Calculated properties

With HSE06, we obtain for Sc2Co3Ga (R-3m, no. 166) (+0.5% strain applied along the [1-100] axis) a DOS within ~0.2 eV of EF of 0.454 states/eV per atom, an E_strain of 0.141 meV atom⁻¹ and a σ (uniaxial, tension positive) of 0.730 GPa.
With GW (G₀W₀@r²SCAN), we obtain for Cs2H2S (C2/c, no. 15) a computed band gap of 4.6 eV.
Calculations on Ti3NbIr2 (Cmmm, no. 65) with BLYP yield a DOS within ~0.2 eV of EF of 0.557 states/eV per atom.
Calculations on Fr2Na3I3Cl2 (Cm, no. 8) with PET-MAD-S 1.6 (machine-learned potential) yield an E_form of -1.8 eV/atom.